Simulation summary

Compound	Symmetry	System	Method	Distance from the P atom to its nearest neighbour, S (charge +5) [Å]	Displacement of the P atom from the lattice site (charge +5) [Å]	Distance from the P atom to its nearest neighbour, Sb (charge -1) [Å]	Displacement of the P atom from the lattice site (charge -1) [Å]
stibnite Sb2S3	Pnma	P on S's site, on the 4c site with 3 Sb neighbours at a mean 2.72 Å	HSE06 hybrid DFT	2.11	2.33	2.51	0.08